[MACE-MPA-0 (machine-learned potential)] Y6FeAs2 (P-62m): softest optical mode frequency at q = 0 (negative if unstable) = 69.09 1/cm
[r2SCAN meta-GGA] tetragonal Ta-Nb-In compound Ta3Nb3In2 (I4mm): compression modulus = 159 GPa